Calculated properties

- amorphous silicon oxycarbide with 9% C and no H (modelled as Si42C10O64), one Kr atom, at one cell's bottleneck, in a ring of 12 Si, 1 C and 11 O atoms, centred 2.78 Å from the nearest atom of the undisturbed glass, closest contact Kr to O 2.90 Å: r2SCAN+rVV10 (remark: the glass is a bond-switching model) diffusion jump length λ 6.2 Å, Δr_max of the glass atoms (initial to final state of the jump) 0.0 Å, single-hop migration barrier from the shallower site (coarser settings) 0.36 eV, single-jump Ea from the more stable side (coarser settings) 0.40 eV
- densified amorphous SiO₂ network, one Ne atom, diffusion bottleneck of a single cell, in an Si10O10 ring, centered 1.84 Å from the closest atom of the guest-free glass, closest contact d(Ne–O) = 2.28 Å: r2SCAN+rVV10 (remark: the glass is a bond-switching model) diffusion jump length λ 4.9 Å, Δr_max of the glass atoms (initial to final state of the jump) 0.3 Å, single-hop migration barrier from the shallower site (coarser settings) 0.40 eV, single-jump Ea from the more stable side (coarser settings) 0.82 eV
- hydrogenated amorphous silicon nitride (SiN:H) with 20% H (modelled as Si44N62H26), one triplet O2 molecule, at one cell's bottleneck, in a ring of 9 Si and 9 N atoms, centred 1.79 Å from the nearest atom of the undisturbed glass, closest contact O to H 1.99 Å: r2SCAN+rVV10 (remark: the glass is a bond-switching model; the search can miss sites where the gas takes an electron or reacts; for the intact gas, which may also react with the glass) diffusion jump length λ 1.9 Å, Δr_max of the glass atoms (initial to final state of the jump) 1.1 Å, single-hop migration barrier from the shallower site (coarser settings) 0.02 eV, single-jump Ea from the more stable side (coarser settings) 0.35 eV
- borophosphosilicate glass with three B and two P to 14 Si (modelled as Si28B6P4O75), one HCl molecule, at one cell's bottleneck, in a ring of 5 Si, 1 B, 1 P and 7 O atoms, centred 2.17 Å from the nearest atom of the undisturbed glass, closest contact H to O 1.82 Å: r2SCAN+rVV10 (remark: the glass is a bond-switching model; for the intact gas, which may also react with the glass) diffusion jump length λ 4.4 Å, Δr_max of the glass atoms (initial to final state of the jump) 0.6 Å, single-hop migration barrier from the shallower site (coarser settings) 0.55 eV, single-jump Ea from the more stable side (coarser settings) 1.21 eV